Computed values

Within r2SCAN ΔSCF on r2SCAN+rVV10 geometries, a surface Hf atom (bonded to 5 O, and to S of the adsorbate; 1.7 Å below the adsorbate-free surface's top heavy atom) beside reacted H2S (split into SH (on Hf) and H (on O)) on clean amorphous HfO2 surface (adsorbed at a surface density of 0.84 × 10¹⁴ per cm²) (remark: its lab check passed, but had no case like this; one small patch, and a learned potential made the glass; other products may be lower; less sure for a transition metal in a compound) is found to have a core-level Hf 4f7/2 binding-energy shift (relative to the substrate's own line) of 0.01 eV, an initial-state part of the Hf 4f7/2 shift (relative to the substrate's own line) of 0.05 eV and a final-state (screening) part of the Hf 4f7/2 shift (relative to the substrate's own line) of -0.04 eV.